Simulation summary

Calculations on Cu2AlSb [Pmn21] (+1.5% uniaxial strain along [001]) with PBE yield a first-shell Al bond distance (max.) of 2.645 angstrom and a ⟨ε_⊥⟩ of -0.725 %.

Calculations on Al2B3N5 [C2] (-1.5% biaxial strain in the (001) plane) with PBEsol yield a first-shell Al bond distance (max.) of 1.862 angstrom and a (001) out-of-plane strain of 0.916 %.

With r2SCAN, we obtain for AlIn2AsSb2 [Imm2, orthorhombic] (ε_biax = +1.2% in the (100) plane) a first-shell Al bond distance (max.) of 2.688 angstrom and a (100) out-of-plane strain of -0.732 %.

Calculations on gallium aluminum oxide (GaAlO3) [Cm, monoclinic] (+1.5% [100] uniaxial strain) with PBE yield a first-shell Al bond distance (max.) of 2.022 angstrom and a ⟨ε_⊥⟩ of -0.432 %.

With PBE, we obtain for intermetallic Y2Zr3Al3 [Amm2, orthorhombic] (ε_biax = -1% in the (010) plane) a first-shell Al bond distance (max.) of 3.347 angstrom and a (010) out-of-plane strain of 1.326 %.

With PBE, we obtain for Pt3Ni3Al2 [Pmmm] (+2.4% biaxial strain in the (001) plane) a first-shell Al bond distance (max.) of 2.764 angstrom and a (001) out-of-plane strain of -2.849 %.

With PBE, we obtain for theta-aluminium oxide (+1.5% [010] uniaxial strain) a first-shell Al bond distance (max.) of 2.042 angstrom and a ⟨ε_⊥⟩ of -0.335 %.

Calculations on Sc3Al2N5 [C2/m] (+0.75% uniaxial strain along [100]) with PBEsol yield a first-shell Al bond distance (max.) of 2.222 angstrom and a ⟨ε_⊥⟩ of -0.138 %.

With PBE, we obtain for Al2Ga2P3As [Amm2, orthorhombic] (-1.2% [010] uniaxial strain) a first-shell Al bond distance (max.) of 2.439 angstrom and a ⟨ε_⊥⟩ of 0.280 %.

With rev-vdW-DF2, we obtain for AlB2N3 [Cm, monoclinic] (at 3 gigapascals) a first-shell Al bond distance (max.) of 1.953 angstrom and a volumetric change of -1.857 %.

With PBEsol, we obtain for intermetallic TiMoAl4 [Amm2, orthorhombic] a first-shell Al bond distance (max.) of 2.876 angstrom.

Calculations on gallium aluminum nitride (GaAl2N3) [Cm, monoclinic] (-3.6% [100] uniaxial strain) with PBE yield a first-shell Al bond distance (max.) of 1.907 angstrom and a ⟨ε_⊥⟩ of 0.865 %.

With PBE, we obtain for gallium aluminum phosphide (Ga4AlP5) [Imm2, orthorhombic] (ε_biax = -0.5% in the (010) plane) a first-shell Al bond distance (max.) of 2.378 angstrom and a (010) out-of-plane strain of 0.269 %.

Calculations on aluminum scandium indium nitride (Al2ScInN4) [P2/m, monoclinic] (+1.6% [001] uniaxial strain) with r2SCAN yield a first-shell Al bond distance (max.) of 2.104 angstrom and a ⟨ε_⊥⟩ of -0.331 %.

With PBEsol, we obtain for indium gallium aluminum nitride (InGaAlN3) [Cmc2_1, orthorhombic] a first-shell Al bond distance (max.) of 1.917 angstrom.

With PBEsol, we obtain for intermetallic Al3AgSn [Cm, monoclinic] (at 2.5 gigapascals) a first-shell Al bond distance (max.) of 3.214 angstrom and a volumetric change of -3.144 %.

Calculations on AlIn3Sb3As [Pmmm, orthorhombic] (-0.8% [100] uniaxial strain) with PBE yield a first-shell Al bond distance (max.) of 2.939 angstrom and a ⟨ε_⊥⟩ of 0.233 %.

Calculations on indium aluminum gallium arsenide (In2AlGaAs4) [Pm, monoclinic] (+0.5% [100] uniaxial strain) with PBEsol yield a first-shell Al bond distance (max.) of 2.476 angstrom and a ⟨ε_⊥⟩ of -0.131 %.

With PBEsol, we obtain for iron nickel aluminum antimonide (Fe3Ni3AlSb) [Amm2, orthorhombic] a first-shell Al bond distance (max.) of 2.617 angstrom.

Calculations on indium aluminum antimonide (InAl5Sb6) [C222, orthorhombic] (+2.4% [100] uniaxial strain) with PBEsol yield a first-shell Al bond distance (max.) of 2.693 angstrom and a ⟨ε_⊥⟩ of -0.779 %.

With PBE, we obtain for aluminium antimonide (AlSb) [Pmmn, orthorhombic] (ε_biax = -0.8% in the (100) plane) a first-shell Al bond distance (max.) of 2.918 angstrom and a (100) out-of-plane strain of 0.641 %.

With PBEsol, we obtain for intermetallic NiCu3Al4 [Pmmm, orthorhombic] (+3.6% [100] uniaxial strain) a first-shell Al bond distance (max.) of 2.997 angstrom and a ⟨ε_⊥⟩ of -1.634 %.

Calculations on Zn3Al2Ge3N8 [Cmm2] with PBEsol yield a first-shell Al bond distance (max.) of 2.002 angstrom.

Calculations on Al8P3As5 [Pm, monoclinic] (-1.2% [001] uniaxial strain) with PBEsol yield a first-shell Al bond distance (max.) of 2.455 angstrom and a ⟨ε_⊥⟩ of 0.276 %.

Calculations on Ga3AlAs2Bi2 [Pm, monoclinic] (ε_biax = +1% in the (001) plane) with PBE yield a first-shell Al bond distance (max.) of 2.788 angstrom and a (001) out-of-plane strain of -0.544 %.

With PBE, we obtain for sodium lithium aluminum oxide (NaLiAl2O4) [Pc, monoclinic] (ε_biax = +1% in the (100) plane) a first-shell Al bond distance (max.) of 1.813 angstrom and a (100) out-of-plane strain of -0.554 %.

Calculations on GaAl3O6 [Cm] (+1.6% uniaxial strain along [001]) with PBEsol yield a first-shell Al bond distance (max.) of 2.022 angstrom and a ⟨ε_⊥⟩ of -0.538 %.

Calculations on AlB3N4 [Imm2] (at 1 GPa) with PBE+D3(BJ) yield a first-shell Al bond distance (max.) of 1.694 angstrom and a volumetric change of -3.131 %.

Calculations on AlGa3P2As2 [Amm2, orthorhombic] (+2.4% [010] uniaxial strain) with PBE yield a first-shell Al bond distance (max.) of 2.479 angstrom and a ⟨ε_⊥⟩ of -0.541 %.

Calculations on Al4Te2SeS [Pm, monoclinic] (ε_biax = +0.5% in the (100) plane) with PBE yield a first-shell Al bond distance (max.) of 2.685 angstrom and a (100) out-of-plane strain of -0.593 %.

With PBEsol, we obtain for AlGa4P4As [Imm2, orthorhombic] (ε_biax = -1.6% in the (001) plane) a first-shell Al bond distance (max.) of 2.417 angstrom and a (001) out-of-plane strain of 1.456 %.

With PBE, we obtain for Ti2NbAl5 [Pmm2] (-2% biaxial strain in the (100) plane) a first-shell Al bond distance (max.) of 2.925 angstrom and a (100) out-of-plane strain of 1.771 %.